{"formula": "tetragonal Ga3Ir4Sr2Zn", "sg": "P-4m2", "xc": "r2SCAN", "Sr-site field-gradient asymmetry parameter": 0.12}
{"formula": "monoclinic CaGe2IrLa", "sg": "C2/m", "xc": "r2SCAN", "La-site field-gradient asymmetry parameter": 0.67}
{"formula": "tetragonal Mg2Pt5Si2Zn", "sg": "P4/mbm", "xc": "r2SCAN", "Si-site field-gradient asymmetry parameter": 0.23}
{"formula": "tetragonal Ir2MnTa", "sg": "I4/mmm", "xc": "r2SCAN", "Ir-site field-gradient asymmetry parameter": 0.10, "magnitude of C_Q(Ir) [MHz]": 145, "maximum iridium nuclear quadrupole resonance (NQR) frequency [MHz]": 72.5}
{"formula": "monoclinic GaSnY4", "sg": "C2/c", "case": "Sn-119 Mossbauer data", "xc": "r2SCAN", "Sn-site field-gradient asymmetry parameter": 0.17}
{"formula": "tetragonal Ni2PtRh5", "sg": "I4/mmm", "xc": "r2SCAN", "Ni-site field-gradient asymmetry parameter": 0.18, "Pt-site V_zz [×10²¹ V/m²]": -2.94, "Pt-site field-gradient asymmetry parameter": 0.00}
{"formula": "orthorhombic N2PSc4", "sg": "Cmcm", "xc": "r2SCAN", "P-site field-gradient asymmetry parameter": 0.44, "N-site field-gradient asymmetry parameter": 0.31}
{"formula": "Ca8In2Si", "sg": "Immm", "xc": "r2SCAN", "In-site field-gradient asymmetry parameter": 0.22, "Si-site V_zz [×10²¹ V/m²]": -3.05, "Si-site field-gradient asymmetry parameter": 0.88}